Simulation summary

compound  symmetry  system  method  remark  result
VRh  Cmmm  -  vdW-DF  -  near-Fermi-level density of states (DOS, window half-width ≈ 0.2 eV) 0.736 states/eV per atom; mean Fermi speed 2.846 10⁵ m/s
HfZrCN  I-4m2  -  MS1  -  near-Fermi-level density of states (DOS, window half-width ≈ 0.2 eV) 0.220 states/eV per atom
La2Au4Ag3(001) surface  Fmmm  thickness t = 7.2 Å  HSE06 hybrid DFT  doubtful  near-Fermi-level density of states (DOS, window half-width ≈ 0.2 eV) 0.389 states/eV per atom
ZrTi4Ir(100) surface  C2/m  thickness t = 8.1 Å  DFT (PBEsol)  -  near-Fermi-level density of states (DOS, window half-width ≈ 0.2 eV) 1.534 states/eV per atom
WRh4Pt4  I4/mmm  -  DFT-LDA  -  near-Fermi-level density of states (DOS, window half-width ≈ 0.2 eV) 0.978 states/eV per atom
FePd3Cu(100) surface  Cmcm  thickness t = 5.8 Å  HSE06 hybrid DFT  doubtful: the cells may be in different spin or electronic states, so their differences needn't come from the stated change  near-Fermi-level density of states (DOS, window half-width ≈ 0.2 eV) 0.215 states/eV per atom; spin polarisation near the Fermi level -24.40 %; largest local spin magnetic moment μ_spin 3.840 μ_B
CaYPt2  -  (110)-oriented slab, ~10 Å thick, indexed on the ordered crystal's axes, outermost Ca replaced by Cd  HISS  doubtful  near-Fermi-level density of states (DOS, window half-width ≈ 0.2 eV) 0.386 states/eV per atom
TiTa2Nb2  C2/m  (100) surface, 6.7 Å film  HSE06 hybrid DFT  -  near-Fermi-level density of states (DOS, window half-width ≈ 0.2 eV) 0.956 states/eV per atom
Hf2TiMoSi2(010) surface  P2_1/m  thickness t = 10.5 Å  HSE06 hybrid DFT  -  near-Fermi-level density of states (DOS, window half-width ≈ 0.2 eV) 0.522 states/eV per atom
Ir  R-3m  -  HISS  -  near-Fermi-level density of states (DOS, window half-width ≈ 0.2 eV) 0.713 states/eV per atom; mean Fermi speed 7.213 10⁵ m/s
Ag5Al2  I4/mmm  -  HSE06 hybrid DFT  -  near-Fermi-level density of states (DOS, window half-width ≈ 0.2 eV) 0.228 states/eV per atom
BaPdIn  P-62m  -  r2SCAN meta-GGA  -  near-Fermi-level density of states (DOS, window half-width ≈ 0.2 eV) 0.613 states/eV per atom
Sr2IrO3  Immm  (100) surface, 5.5 Å film  BEEF-vdW  -  near-Fermi-level density of states (DOS, window half-width ≈ 0.2 eV) 0.673 states/eV per atom
Rh2Ni3  Immm  -  SOGGA  -  near-Fermi-level density of states (DOS, window half-width ≈ 0.2 eV) 1.745 states/eV per atom; spin polarisation near the Fermi level -16.96 %; largest local spin magnetic moment μ_spin 0.694 μ_B
Zr3NbC2N2(11-20) surface  R-3m  thickness t = 4.8 Å  BEEF-vdW  -  near-Fermi-level density of states (DOS, window half-width ≈ 0.2 eV) 0.526 states/eV per atom
Nb6CN2  -  (10-10) film, about 9 Å thick (on the ordered crystal's own axes), with Ta for the outermost Nb  DFT-LDA  -  near-Fermi-level density of states (DOS, window half-width ≈ 0.2 eV) 0.670 states/eV per atom
RhCo4Pt3(010) surface  C2/m  thickness t = 6.6 Å  GAM  -  near-Fermi-level density of states (DOS, window half-width ≈ 0.2 eV) 1.223 states/eV per atom; spin polarisation near the Fermi level -66.92 %; largest local spin magnetic moment μ_spin 2.123 μ_B
Li2UN2  P-3m1  (11-20) surface, 6.9 Å film  mBEEF  -  near-Fermi-level density of states (DOS, window half-width ≈ 0.2 eV) 0.429 states/eV per atom; spin polarisation near the Fermi level 98.58 %; largest local spin magnetic moment μ_spin 1.929 μ_B
Ag5Cu(010) surface  Amm2  thickness t = 5.6 Å  HSE06 hybrid DFT  -  near-Fermi-level density of states (DOS, window half-width ≈ 0.2 eV) 0.309 states/eV per atom
hcp Ag  P63/mmc  (10-11) surface, 8.8 Å film  HSE06 hybrid DFT  -  near-Fermi-level density of states (DOS, window half-width ≈ 0.2 eV) 0.254 states/eV per atom
LaNi2Ga(10-10) surface  R-3m  thickness t = 12.0 Å  r2SCAN meta-GGA  -  near-Fermi-level density of states (DOS, window half-width ≈ 0.2 eV) 0.682 states/eV per atom
TaV5C4  -  (100)-oriented slab, with a thickness of about 12 Å, orientation given in the ordered crystal's own axes  r2SCAN meta-GGA  -  near-Fermi-level density of states (DOS, window half-width ≈ 0.2 eV) 0.779 states/eV per atom
trititanium aluminide(001) surface  Pmmn  thickness t = 10.1 Å  r2SCAN meta-GGA  -  near-Fermi-level density of states (DOS, window half-width ≈ 0.2 eV) 1.103 states/eV per atom
HfPo(001) surface  Fm-3m  thickness t = 5.9 Å  HSE06 hybrid DFT  doubtful  near-Fermi-level density of states (DOS, window half-width ≈ 0.2 eV) 0.904 states/eV per atom